DFT results

Task: estimate the r2SCAN result for BaPd (space group Pnma).
Answer: volume 30.6 Å³/atom

Task: estimate the r2SCAN result for Ge4LiPt (space group I4/mcm) (nonmagnetic calculation).
Answer: volume 16.7 Å³/atom

Task: estimate the r2SCAN+U+rVV10 result for Cl6Cs2KMo (space group Fm-3m).
Answer: volume 31.1 Å³/atom

Task: estimate the r2SCAN result for Rb5NiO2 (space group Immm).
Answer: volume 37.9 Å³/atom

Q: What does r2SCAN give for CsCuNi2S4 (space group Cmmm)?
A: The volume is 24.0 Å³/atom.

Q: What does r2SCAN+D4 give for phosphorus trichloride (space group Pnma)?
A: The volume is 28.4 Å³/atom.

Task: estimate the r2SCAN+U result for Cl4MnZn (space group Fdd2).
Answer: volume 21.7 Å³/atom

Task: estimate the r2SCAN+rVV10 result for nickel gallium sulfide (space group P-3m1).
Answer: volume 19.4 Å³/atom

Q: What does r2SCAN+U give for Co4Li3MgO8 (space group R-3m)?
A: The volume is 8.4 Å³/atom.

Task: estimate the r2SCAN result for CuO6Sr2Ta (space group C2/m).
Answer: volume 12.2 Å³/atom

Q: What does r2SCAN give for Fe2LaSi3 (space group Cmcm)?
A: The volume is 15.3 Å³/atom.

Task: estimate the r2SCAN result for CoN2W (space group P63/mmc).
Answer: volume 9.7 Å³/atom